First-principles data

Na₂TlLuO₄ (No. 10) | r²SCAN | theoretical density: 7.66 g/cm^3 | formation energy with respect to competing phases: 21 meV per atom | energy of cohesion: 4.61 eV/atom
Rb2MnS6 (R-3) | r²SCAN | V/N: 23.0 Å³/atom
Mn₂Br₃Cl (No. 164) | GGA-PBE | formation energy from the elements: -0.83 eV/atom
CrPdAu₃ (No. 63) | r²SCAN | magnetic moment per atom: 0.00 Bohr magnetons per atom